Calculated properties

compound  space group  method  result
BiSbS₂Te  Cm, No. 8  rVV10  average distance between Bi and its 6 nearest neighbours 2.974 Å; average distance between Sb and its 6 nearest neighbours 2.933 Å
Bi₃SbS₄F₄  Pm, No. 6  r²SCAN+D3(BJ)  average distance between Bi and its 6 nearest neighbours 2.613 Å; average distance between Sb and its 6 nearest neighbours 2.600 Å
La₆As₂SbBiP₂  C2/m, No. 12  r²SCAN  average distance between Bi and its 6 nearest neighbours 3.207 Å; average distance between P and its 6 nearest neighbours 3.111 Å
BiLi₄RbCsSb  Pmm2, No. 25  HSE06  average distance between Bi and its 6 nearest neighbours 2.857 Å
Bi₂Sc₆PS₃  C2/m, No. 12  r²SCAN  average distance between Bi and its 6 nearest neighbours 2.908 Å